DFT results

When gaseous Sn(SH)2 (name: bis(sulfanyl)tin) is calculated with ωB97M-V//ωB97X-D3(BJ), the lowest-energy spin multiplicity is 1.
We ran ωB97M-V//ωB97X-D3(BJ) on the gas-phase dissociative ionization e⁻ + Zr(OMe)3 → Zr(OMe)2 + OCH3⁺ (rearranged) + 2 e⁻ (remark: not checked against measurements; a ground state's spin is unsure; spin-contaminated) and found that its thermodynamic threshold (T = 0 K) is 12.26 eV.
When the lithium–yttrium neutral-atom pair in isolation (most stable electronic state found) is calculated with scalar-relativistic r2SCAN, the energy spacing of the two most stable electronic configurations identified at an interatomic distance of 0.35 Å is 0.60 eV, the energy spacing of the two most stable electronic configurations identified at an interatomic distance of 0.4 Å is 0.22 eV, the energy spacing of the two most stable electronic configurations identified at an interatomic distance of 0.45 Å is 0.11 eV, the energy spacing of the two most stable electronic configurations identified at an interatomic distance of 0.5 Å is 0.16 eV, the energy spacing of the two most stable electronic configurations identified at an interatomic distance of 0.6 Å is 0.14 eV and the energy spacing of the two most stable electronic configurations identified at an interatomic distance of 0.7 Å is 0.53 eV.
When the gas-phase reaction TeH(NCO) → Te + HNCO is calculated with transition-state theory on ωB97M-V//PBE0-D3(BJ) (remark: not checked against measurements; the products need a change of spin), the base-10 logarithm of the high-pressure limiting rate constant (in s⁻¹) at 200 °C is -5.9, the base-10 logarithm of the high-pressure limiting rate constant (in s⁻¹) at 300 °C is -2.5 and the base-10 logarithm of the high-pressure limiting rate constant (in s⁻¹) at 400 °C is -0.1.
We ran PW6B95-D3(BJ)//ωB97X-D3(BJ) on the ligand-exchange pathway from RhCl₃ + Zn(C₂H₅)₂ to Rh(C₂H₅)Cl₂ + Zn(C₂H₅)Cl in the gas phase (remark: not checked against measurements; a ground state's spin is unsure) and found that its enthalpy change from reactants to products at 298 K is -190.0 kJ/mol.
We ran PBEsol ΔSCF on r2SCAN+rVV10 geometries on GaAs(100)-(2×2), ending in As-S pairs (remark: its lab check passed, but had no case like this; its calibration, in a metal, may not carry over) and found that its interior Ga 2p3/2 XPS peak position (ca. 6 Å deep) on a vacuum-referenced binding-energy scale calibrated with one measured line is 1121.87 eV and its interior As 3d5/2 XPS peak position (ca. 6 Å deep) on a vacuum-referenced binding-energy scale calibrated with one measured line is 46.09 eV.
We ran ωB97M-V//ωB97X-D3(BJ) on the gas-phase dissociative electron attachment e⁻ + iPr-amd → (CH3)2CHNC(CH3)N⁻ + iPr (parent molecule: the neutral radical of the N,N'-diisopropylacetamidinato ligand) (remark: not checked against measurements) and found that its thermodynamic threshold (T = 0 K) is 1.27 eV.
We ran transition-state theory on r2SCAN+rVV10 on the reaction HfCp(NMe2)3 → C11H22HfN3* + H* (by C-H scission; HfCp(NMe2)3 = (cyclopentadienyl)tris(dimethylamido)hafnium) at a full inhibitor layer of ethanethiol (bound by EtSH → C2H5S* + ½ H2; 6.1 per nm²), less one molecule per cell, on clean Cu(111) surface (in-plane cell area 1.48 nm², pressure of the gas 10 Pa) (remark: not checked against measurements; a product has no bond to the surface, and might desorb; the inhibitors move aside, over an unknown barrier; with estimated vibrations) and found that its log10 of the backward rate constant (s⁻¹) at 250 °C is 7.2.
When the reactant complex of the gas-phase abstraction Ru(EtCp)(dmpd) + H → Ru(CH3C(CH2)CHC(CH2)CH2)(EtCp) + H2 (doublet; dmpd: 2,4-dimethylpentadienyl) is calculated with r2SCAN-D4//ωB97X-D3(BJ) (remark: not checked against measurements), the H − H(separated reactants) at 298 K is -92.7 kJ/mol.
We ran r2SCAN meta-GGA on an In atom (bonded to 4 O; to 5 O without the defect; 2.28 Å from the defect) at an O vacancy (charge 0; the missing O was bonded to 1 In, 1 Ga and 1 Zn; nearest metals Ga at 1.5 Å, Zn at 1.7 Å, In at 2.3 Å, Zn at 3.0 Å and Zn at 3.2 Å) in reduced-density amorphous InGaZnO$_{4}$ (ρ = 5.24 g cm⁻³) (remark: such values missed their lab check, which had only other elements; a learned potential made the glass; the structure isn't a minimum in HSE06) and found that its nuclear quadrupole interaction constant C_Q(¹¹⁵In) is 389 MHz and its quadrupolar asymmetry is 0.47.
When interstitial H near the interface of amorphous SiO2 on amorphous InGaZnO4 (6.0 Å into the amorphous SiO2 from interface 2, bonded to 1 O at charge +1, bonded to 1 Si at charge -1) is calculated with HSE06 hybrid DFT (remark: one site in one model), the net spin magnetic moment in charge state 0 is 1 μB, the IAO partial charge on H (charge state 0) is 0.01 e and the largest atomic Hirshfeld spin population, on H, charge state 0 is 0.82 μB.
We ran r2SCAN meta-GGA on F_i defect in amorphous Ga-Zn oxide, cation ratio Ga:Zn = 1:5 (at a site where it rests at charge -1 as a fluoride ion, with F bonded to Zn at 2.09 Å, Zn at 2.20 Å, Zn at 2.31 Å, Zn at 2.42 Å, Fermi level at the conduction band minimum, against ½F2) (remark: a learned potential made the glass; not checked against measurements; one site in one model) and found that its formation energy at charge -1 is -3.60 eV.
We ran r2SCAN+rVV10 on the band of the antisymmetric C-H stretch of CH3 bonded to Si (18 modes per cell) on amorphous SiO2 with 2.1 OSiMe3 and 2.1 OH per nm² (1.5 nm² cell) (remark: not checked against measurements; one small patch, and a learned potential made the glass) and found that its infrared intensity per cell for polarization perpendicular to the surface is 29 km/mol.
We ran HISS on an O dangling bond (single Si back-bond) near SiO$_{2}$ on Si(001), model no. 3 (depth in a-SiO$_{2}$ = 5.4 Å, relative to interface 1) (remark: one site in one model; the same calculation in HSE06 missed its lab check) and found that its Fermi energy relative to the Si VBM at which charge states 0 and -1 are equally stable is 0.18 eV.
We ran HSE06 hybrid DFT on the zinc-zinc pair (ZnSi–ZnSi) in diamond cubic elemental silicon (No. 227) (charge -1, spin 1/2, about C2h symmetry, nucleus: Si with 4 Si at 2.36 Å, 3.84 Å from the atom with the most spin, mean of 4 alike) (remark: probably depends on the cell's size; the isotropic part lacks core polarization) and found that its ²⁹Si principal hyperfine coupling constant (smallest in magnitude) is -1.80 MHz, its intermediate-magnitude principal value of the ²⁹Si hyperfine tensor is -1.93 MHz and its silicon-29 hyperfine interaction along the principal axis of strongest coupling is -7.26 MHz.
When Ca-substituted polar orthorhombic ZrO$_{2}$ with Ca on 3.12% of cation sites and 1.56% of the O sites vacant to compensate it ((001) film, 0% biaxial strain, one Zr$_{31}$CaO$_{63}$ SQS) is calculated with HSE06 on r2SCAN+rVV10 geometries (remark: not checked against measurements), the theoretical VBM–CBM gap (counting any defect levels) is 5.02 eV.